Task: estimate the ωB97M-V//ωB97X-D3(BJ) result for gaseous MoOCl(NH2) (name: amidochlorooxomolybdenum).
Answer: Mo 4d share of the extra electron's orbital in the relaxed anion 68 %, Mo 5s share of the extra electron's orbital in the relaxed anion 26 % and root-mean-square radius of the extra electron's orbital in the relaxed anion 1.6 Å

Q: What does ωB97M-V//ωB97X-D3(BJ) give for gaseous Mo(iPrCp)2 (name: bis(isopropylcyclopentadienyl)molybdenum)?
A: The Mo 4d share of the extra electron's orbital in the relaxed anion is 72 %, the C 2p share of the extra electron's orbital in the relaxed anion is 25 % and the root-mean-square radius of the extra electron's orbital in the relaxed anion is 1.8 Å.

Task: estimate the ωB97M-V//ωB97X-D3(BJ) result for gaseous MoO2(NEtMe) (name: (ethylmethylamido)dioxomolybdenum).
Answer: Mo 4d share of the extra electron's orbital in the relaxed anion 63 %, Mo 5s share of the extra electron's orbital in the relaxed anion 26 %, O 2p share of the extra electron's orbital in the relaxed anion 8 % and root-mean-square radius of the extra electron's orbital in the relaxed anion 1.6 Å

Q: What does ωB97M-V//ωB97X-D3(BJ) give for gaseous Mo(NH2)4 (name: tetraamidomolybdenum) (remark: a ground state's spin is unsure)?
A: The Mo 4d share of the extra electron's orbital in the relaxed anion is 72 %, the Mo 5s share of the extra electron's orbital in the relaxed anion is 22 %, the N 2p share of the extra electron's orbital in the relaxed anion is 4 % and the root-mean-square radius of the extra electron's orbital in the relaxed anion is 1.6 Å.

Q: What does ωB97M-V//ωB97X-D3(BJ) give for gaseous Mo(O)HCl (name: chlorohydridooxomolybdenum)?
A: The Mo 4d share of the extra electron's orbital in the relaxed anion is 71 %, the Mo 5s share of the extra electron's orbital in the relaxed anion is 24 % and the root-mean-square radius of the extra electron's orbital in the relaxed anion is 1.6 Å.

Task: estimate the ωB97M-V//ωB97X-D3(BJ) result for gaseous MoO2(OMe)2 (name: dimethoxodioxomolybdenum).
Answer: Mo 4d share of the extra electron's orbital in the relaxed anion 64 %, O 2p share of the extra electron's orbital in the relaxed anion 24 %, share of the extra electron's orbital in the relaxed anion that lies outside the free atoms' occupied shells 5 % and root-mean-square radius of the extra electron's orbital in the relaxed anion 1.5 Å

Q: What does ωB97M-V//ωB97X-D3(BJ) give for gaseous MoCl(OMe) (name: chloro(methoxo)molybdenum)?
A: The Mo 4d share of the extra electron's orbital in the relaxed anion is 73 %, the O 2p share of the extra electron's orbital in the relaxed anion is 15 %, the Cl 3p share of the extra electron's orbital in the relaxed anion is 8 % and the root-mean-square radius of the extra electron's orbital in the relaxed anion is 1.6 Å.

Task: estimate the ωB97M-V//ωB97X-D3(BJ) result for gaseous MoF4Cl (name: chlorotetrafluoromolybdenum).
Answer: Mo 4d share of the extra electron's orbital in the relaxed anion 65 %, F 2p share of the extra electron's orbital in the relaxed anion 18 %, Cl 3p share of the extra electron's orbital in the relaxed anion 11 %, share of the extra electron's orbital in the relaxed anion that lies outside the free atoms' occupied shells 6 % and root-mean-square radius of the extra electron's orbital in the relaxed anion 1.4 Å

Task: estimate the ωB97M-V//ωB97X-D3(BJ) result for gaseous Mo(CO)2 (name: dicarbonylmolybdenum).
Answer: Mo 4d share of the extra electron's orbital in the relaxed anion 77 %, O 2p share of the extra electron's orbital in the relaxed anion 11 %, C 2p share of the extra electron's orbital in the relaxed anion 11 % and root-mean-square radius of the extra electron's orbital in the relaxed anion 1.6 Å

Task: estimate the ωB97M-V//ωB97X-D3(BJ) result for gaseous Mo(NMe2)3 (name: tris(dimethylamido)molybdenum).
Answer: Mo 4d share of the extra electron's orbital in the relaxed anion 51 %, Mo 5s share of the extra electron's orbital in the relaxed anion 38 %, share of the extra electron's orbital in the relaxed anion that lies outside the free atoms' occupied shells 4 % and root-mean-square radius of the extra electron's orbital in the relaxed anion 2.5 Å

Q: What does ωB97M-V//ωB97X-D3(BJ) give for gaseous MoF3 (name: molybdenum trifluoride) (remark: a ground state's spin is unsure)?
A: The Mo 4d share of the extra electron's orbital in the relaxed anion is 57 %, the Mo 5s share of the extra electron's orbital in the relaxed anion is 22 %, the F 2p share of the extra electron's orbital in the relaxed anion is 16 % and the root-mean-square radius of the extra electron's orbital in the relaxed anion is 1.6 Å.

Q: What does ωB97M-V//ωB97X-D3(BJ) give for gaseous MoClBr3 (name: tribromochloromolybdenum)?
A: The Mo 4d share of the extra electron's orbital in the relaxed anion is 62 %, the Br 4p share of the extra electron's orbital in the relaxed anion is 30 %, the Cl 3p share of the extra electron's orbital in the relaxed anion is 4 % and the root-mean-square radius of the extra electron's orbital in the relaxed anion is 1.9 Å.

Q: What does ωB97M-V//ωB97X-D3(BJ) give for gaseous MoHCl2 (name: dichlorohydridomolybdenum)?
A: The Mo 4d share of the extra electron's orbital in the relaxed anion is 76 %, the Cl 3p share of the extra electron's orbital in the relaxed anion is 21 % and the root-mean-square radius of the extra electron's orbital in the relaxed anion is 1.6 Å.

Task: estimate the ωB97M-V//ωB97X-D3(BJ) result for gaseous MoF5(SH) (name: pentafluoro(sulfanyl)molybdenum).
Answer: Mo 4d share of the extra electron's orbital in the relaxed anion 66 %, F 2p share of the extra electron's orbital in the relaxed anion 25 %, share of the extra electron's orbital in the relaxed anion that lies outside the free atoms' occupied shells 6 % and root-mean-square radius of the extra electron's orbital in the relaxed anion 1.4 Å

Q: What does ωB97M-V//ωB97X-D3(BJ) give for gaseous MoClBr2 (name: dibromochloromolybdenum)?
A: The Mo 4d share of the extra electron's orbital in the relaxed anion is 64 %, the Br 4p share of the extra electron's orbital in the relaxed anion is 22 %, the Cl 3p share of the extra electron's orbital in the relaxed anion is 10 %, the share of the extra electron's orbital in the relaxed anion that lies outside the free atoms' occupied shells is 4 % and the root-mean-square radius of the extra electron's orbital in the relaxed anion is 1.8 Å.

Task: estimate the ωB97M-V//ωB97X-D3(BJ) result for gaseous MoFCl4 (name: tetrachlorofluoromolybdenum).
Answer: Mo 4d share of the extra electron's orbital in the relaxed anion 65 %, Cl 3p share of the extra electron's orbital in the relaxed anion 24 %, F 2p share of the extra electron's orbital in the relaxed anion 7 %, share of the extra electron's orbital in the relaxed anion that lies outside the free atoms' occupied shells 4 % and root-mean-square radius of the extra electron's orbital in the relaxed anion 1.6 Å

Task: estimate the ωB97M-V//ωB97X-D3(BJ) result for gaseous MoCl3(NH2) (name: amidotrichloromolybdenum).
Answer: Mo 4d share of the extra electron's orbital in the relaxed anion 69 %, Cl 3p share of the extra electron's orbital in the relaxed anion 28 % and root-mean-square radius of the extra electron's orbital in the relaxed anion 1.7 Å

Task: estimate the ωB97M-V//ωB97X-D3(BJ) result for gaseous MoF2Cl2 (name: dichlorodifluoromolybdenum).
Answer: Mo 4d share of the extra electron's orbital in the relaxed anion 66 %, Cl 3p share of the extra electron's orbital in the relaxed anion 27 % and root-mean-square radius of the extra electron's orbital in the relaxed anion 1.7 Å

Task: estimate the ωB97M-V//ωB97X-D3(BJ) result for gaseous Mo(iPr)F5 (name: pentafluoro(isopropyl)molybdenum).
Answer: Mo 4d share of the extra electron's orbital in the relaxed anion 70 %, F 2p share of the extra electron's orbital in the relaxed anion 23 %, share of the extra electron's orbital in the relaxed anion that lies outside the free atoms' occupied shells 5 % and root-mean-square radius of the extra electron's orbital in the relaxed anion 1.3 Å

Task: estimate the ωB97M-V//ωB97X-D3(BJ) result for gaseous MoCl3(PMe3) (name: trichloro(trimethylphosphine)molybdenum).
Answer: Mo 4d share of the extra electron's orbital in the relaxed anion 70 %, Cl 3p share of the extra electron's orbital in the relaxed anion 26 % and root-mean-square radius of the extra electron's orbital in the relaxed anion 1.7 Å

Q: What does ωB97M-V//ωB97X-D3(BJ) give for gaseous MoCl(CO)5 (name: pentacarbonylchloromolybdenum)?
A: The Mo 4d share of the extra electron's orbital in the relaxed anion is 56 %, the O 2p share of the extra electron's orbital in the relaxed anion is 17 %, the C 2p share of the extra electron's orbital in the relaxed anion is 13 %, the Cl 3p share of the extra electron's orbital in the relaxed anion is 12 % and the root-mean-square radius of the extra electron's orbital in the relaxed anion is 2.0 Å.

Task: estimate the ωB97M-V//ωB97X-D3(BJ) result for gaseous MoCp2H (name: bis(cyclopentadienyl)hydridomolybdenum).
Answer: Mo 4d share of the extra electron's orbital in the relaxed anion 77 %, C 2p share of the extra electron's orbital in the relaxed anion 14 %, Mo 5s share of the extra electron's orbital in the relaxed anion 4 % and root-mean-square radius of the extra electron's orbital in the relaxed anion 1.6 Å

Q: What does ωB97M-V//ωB97X-D3(BJ) give for gaseous MoH2Cl2 (name: dichlorodihydridomolybdenum)?
A: The Mo 4d share of the extra electron's orbital in the relaxed anion is 75 %, the Cl 3p share of the extra electron's orbital in the relaxed anion is 21 % and the root-mean-square radius of the extra electron's orbital in the relaxed anion is 1.6 Å.

Task: estimate the ωB97M-V//ωB97X-D3(BJ) result for gaseous Mo(NtBu)2(NH2) (name: amidobis(tert-butylimido)molybdenum).
Answer: Mo 4d share of the extra electron's orbital in the relaxed anion 66 %, Mo 5s share of the extra electron's orbital in the relaxed anion 29 % and root-mean-square radius of the extra electron's orbital in the relaxed anion 1.6 Å